DFT results

| compound | case | method | remark | result |
|---|---|---|---|---|
| clean (111) surface of copper | S atom (bonded to C and S, and to Cu of the surface; one of 2 alike) of intact adsorbed Me2S2, areal coverage of 1.14 per square nanometer | r²SCAN+rVV10 | at best metastable, as a reacted form is lower | sulfur–carbon bond length 1.82 Å; bond length d(S-S) 2.10 Å; S–Cu bond length to the surface 2.31 Å; vertical position with respect to the top non-H surface atom prior to adsorption 2.4 Å |
| OH-terminated amorphous HfO2 (6.7 OH nm⁻²) | S atom (in a molecule with no bond to the surface; bonded to 2 C) of intact adsorbed thiophene, areal coverage of 0.84 per square nanometer | r²SCAN+rVV10 | one small patch, and a learned potential made the glass | sulfur–carbon bond length 1.71 Å; vertical position with respect to the top non-H surface atom prior to adsorption -1.0 Å |